Simulation summary

MFM capacitor at 0 V (ferroelectric: tetragonal P4mm KNbO3 (001), both electrodes: V (001)), 16 cation planes thick, ending in NbO2 below and KO above, bcc V strained to fit the film, abrupt single-domain model, polarized away from the top interface, reached by spontaneous reversal from the opposite polarity, planes counted from the interface that the polarization points away from by r2SCAN+rVV10 (remark: not checked against measurements; the electrode is strained by up to 5.8%) -> Bader charge averaged over the cations in cation plane 7 0.83 e, Bader charge averaged over the cations in cation plane 8 2.84 e, Bader charge averaged over the cations in cation plane 9 0.83 e, Bader charge averaged over the cations in cation plane 10 2.84 e, Bader charge averaged over the cations in cation plane 11 0.83 e, Bader charge averaged over the cations in cation plane 12 2.84 e
Cr/o-Hf0.5Zr0.5O2/Cr stack in short circuit ((001)-oriented Pca2_1 film, (110)-oriented metal), 8 cation planes thick, ordered alloy, bcc Cr strained to fit the film, abrupt single-domain model, polarization counted from cubic fluorite, polarized from bottom to top, with one O moved from the film's outermost layer into the electrode at the top interface, one per 79 Å², neutral cell, planes counted from the interface that the polarization points away from by r2SCAN+rVV10 (remark: not checked against measurements; the electrode is strained by up to 5.4%) -> Bader charge averaged over the cations in cation plane 7 2.67 e, Bader charge averaged over the cations in cation plane 8 2.20 e
short-circuited TiN(111)/Pca2_1-Hf0.5Zr0.5O2(001)/TiN(111) heterostructure with each electrode terminated by its N plane, 8 cation planes thick, ordered alloy, rock-salt TiN strained to fit the film, abrupt single-domain model, polarization counted from cubic fluorite, with 1/2 O removed for each outermost cation at its top interface, polarized away from the top interface, planes counted from the interface that the polarization points away from by r2SCAN+rVV10 (remark: not checked against measurements) -> Bader charge averaged over the cations in cation plane 7 2.67 e, Bader charge averaged over the cations in cation plane 8 2.60 e